Computed values

r2SCAN meta-GGA gives rhombohedral As₂CaLi₄ in #166 a single-crystal elastic constant C11 of 105 GPa, a single-crystal elastic constant C12 of 19.2 GPa, a single-crystal elastic constant C13 of 11.4 GPa, a single-crystal elastic constant C33 of 86.9 GPa, a single-crystal elastic constant C44 of 29.6 GPa and a single-crystal elastic constant C14 of 0.3 GPa.

r2SCAN+rVV10 gives monoclinic C₄H₈AgNO₃S₂ in #14 a single-crystal elastic constant C11 of 20.9 GPa, a single-crystal elastic constant C12 of 9.6 GPa, a single-crystal elastic constant C13 of 11.0 GPa, a single-crystal elastic constant C22 of 23.6 GPa, a single-crystal elastic constant C23 of 11.3 GPa and a single-crystal elastic constant C33 of 32.9 GPa.